Q: What does r2SCAN+rVV10 give for Ba1 Mn1 Se4 Sr2 (space group Cmcm, no. 63)?
A: The shear modulus is 21.0 GPa, the Young's modulus is 54.2 GPa, the Poisson ratio is 0.29, the density is 4.73 g/cm³, the hydrostatic bulk modulus is 42.8 GPa and the universal anisotropy index is 0.83.

Q: What does r2SCAN give for Hf5 N3 Sc1 (space group C2/m, no. 12)?
A: The shear modulus is 95.0 GPa, the Young's modulus is 244 GPa, the Poisson ratio is 0.29, the density is 11.8 g/cm³, the hydrostatic bulk modulus is 190 GPa and the universal anisotropy index is 2.4.

Task: estimate the r2SCAN result for B2 C1 Er1 Rh2 (space group I4/mmm, no. 139).
Answer: shear modulus 51.7 GPa, Young's modulus 144 GPa, Poisson ratio 0.39, density 9.30 g/cm³, hydrostatic bulk modulus 218 GPa and universal anisotropy index 3.2

Task: estimate the r2SCAN result for Ir1 Ni1 Ru4 (space group Amm2, no. 38).
Answer: shear modulus 164 GPa, Young's modulus 421 GPa, Poisson ratio 0.28, density 13.7 g/cm³, hydrostatic bulk modulus 325 GPa and universal anisotropy index 0.23